DFT results

Crystal & Space group & Theory & Remark & Result \\
\hline
F5 Rb2 Y1 & No. 62 & HSE06 hybrid DFT & - & computed lowest direct bandgap 8.96 eV; bandgap calculated with spin–orbit coupling (SOC) 8.90 eV \\
Li1 N1 P1 Pa1 & No. 129 & r2SCAN meta-GGA & - & computed lowest direct bandgap 0.33 eV; bandgap calculated with spin–orbit coupling (SOC) 0.21 eV \\
Cd1 Cl9 Cs3 Pb2 & No. 164 & r2SCAN+rVV10 & - & computed lowest direct bandgap 3.36 eV; bandgap calculated with spin–orbit coupling (SOC) 2.61 eV \\
C7H8Br2Pd & No. 62 & HSE06 hybrid DFT & - & computed lowest direct bandgap 3.16 eV; bandgap calculated with spin–orbit coupling (SOC) 3.07 eV \\
Nb1 Ni1 O4 & No. 13 & HSE06 hybrid DFT & - & computed lowest direct bandgap 1.80 eV \\
Lu1 O6 Sb1 Sr2 & No. 12 & HSE06 hybrid DFT & - & computed lowest direct bandgap 5.64 eV; bandgap calculated with spin–orbit coupling (SOC) 5.48 eV; computed direct gap Eg,dir with spin-orbit coupling included 5.64 eV \\
Li1 Pm1 Se2 & No. 166 & HSE06 hybrid DFT & 4f levels left out & computed lowest direct bandgap 3.24 eV \\
Cl3 Eu1 In1 & No. 63 & HSE06 hybrid DFT & - & computed lowest direct bandgap 2.32 eV \\
tetrasodium uranyl tricarbonate (Na4UO2(CO3)3) & No. 9 & r2SCAN meta-GGA & - & computed lowest direct bandgap 2.58 eV; bandgap calculated with spin–orbit coupling (SOC) 2.35 eV \\
Br5 Cl2 Cs3 Hg2 & No. 139 & HSE06 hybrid DFT & - & computed lowest direct bandgap 1.82 eV; bandgap calculated with spin–orbit coupling (SOC) 0.64 eV; computed direct gap Eg,dir with spin-orbit coupling included 1.63 eV \\
anhydrous magnesium sulfate (MgSO4) & No. 31 & HSE06 hybrid DFT & - & computed lowest direct bandgap 8.03 eV; bandgap calculated with spin–orbit coupling (SOC) 7.82 eV \\
Au1 Rb3 Te2 & No. 167 & HSE06 hybrid DFT & - & computed lowest direct bandgap 2.93 eV; bandgap calculated with spin–orbit coupling (SOC) 2.67 eV; computed direct gap Eg,dir with spin-orbit coupling included 2.69 eV \\